Calculated properties

- Cd2 O6 Sb1 Y1 [R3], Sn substituting for Sb, site fraction 1/4: DFT-HSE06 (remark: doubtful: the run may have ended in a false, metastable or unconverged electronic or spin state) theoretical largest spacing between adjacent energy levels near the Fermi level 3.130 eV, theoretical E_LUMO − E_HOMO 0.000 eV
- Cd2 Se4 Sn1 [I-42m], Sb substituting for Se, site fraction 1/20: DFT-HSE06 theoretical largest spacing between adjacent energy levels near the Fermi level 1.188 eV, theoretical E_LUMO − E_HOMO 1.188 eV, net μ_spin per cell 1 Bohr magnetons, largest single-site spin moment (m_max) 0.404 Bohr magnetons
- germanium disulfide [I-42d], Te substituting for S, x_Te = 3.12%: DFT-r2SCAN theoretical largest spacing between adjacent energy levels near the Fermi level 2.308 eV, theoretical E_LUMO − E_HOMO 2.308 eV; vs measured: undoped GeS2 (amorphous): optical gap 3.15 eV
- As1 Ba1 H1 Mg1 [P3m1]: DFT-r2SCAN theoretical largest spacing between adjacent energy levels near the Fermi level 2.228 eV, theoretical E_LUMO − E_HOMO 2.228 eV